Task: estimate the r2SCAN result for perovskite-type Mn4C (remark: doubtful).
Answer: longitudinal sound speed in the polycrystalline material 5.052 km/s, speed of sound (shear waves, polycrystal) 2.518 km/s and elastic Debye temperature θD 365.1 K

Task: estimate the SevenNet-l3i5 (machine-learned potential) result for Ti2GeN (P63/mmc, No. 194).
Answer: B0 161 GPa

Q: What does r2SCAN give for Cd2Sn2STe3 (P4mm) (on the lattice of Pb2Sn2STe3)?
A: The density of electronic states g(E) within roughly 0.2 eV on either side of the Fermi level is 0.188 states/eV per atom.

Task: estimate the HSE06 result for Fe2Pt3Pd2 (C2/m) (spins up-up-down) (remark: doubtful).
Answer: energy relative to the FM-initialized state 153.2 meV per Fe atom

Q: What does rev-vdW-DF2 give for Sn3S4Te2 (P-3m1, No. 164)?
A: The density of electronic states g(E) within roughly 0.2 eV on either side of the Fermi level is 0.361 states/eV per atom.

Q: What does HSE06+D3 give for C2H6Hg (P21/c) (at 2 GPa) (remark: doubtful)?
A: The conduction-band effective mass is 1.05 m0.

Q: What does r2SCAN give for NaYAg2Cl6 (R3, No. 146) (under an applied pressure of 6 GPa) (remark: doubtful)?
A: The hole effective mass mh* harmonically averaged over directions is 1.821 m0.

Task: estimate the BLYP result for Hf5Te4 (I4/m, No. 87) (+1% equibiaxial strain in (001)).
Answer: computed E_gap 0.00 eV

Q: What does r²SCAN+rVV10 give for SrBi2S4 (R-3m)?
A: The computed E_gap is 1.39 eV.

Task: estimate the HSE06 result for La3ScBiSb3 (Amm2, No. 38) (at the lattice parameters of La3YBiSb3).
Answer: computed E_gap 0.00 eV

Task: estimate the PBEsol result for cubic Laves phase YCo2 (-0.8% equibiaxial strain in (111)).
Answer: a-axis lattice constant 7.026 Å, ρ_calc 7.922 g/cc, nearest-neighbor distance averaged over all atoms 2.618 Å, shortest bond length from Co to its first coordination sphere 2.470 Å, maximum first-shell Co–neighbour separation r_max 2.498 Å and εzz (z normal to the (111) plane) 0.876 %
In experiments on unstrained YCo2 (MgCu2 type (C15), Fd-3m), a = 7.21 Å.

Task: estimate the HSE06 result for LiAgHgSiSe4 (Pc, No. 7).
Answer: computed lowest direct bandgap 1.789 eV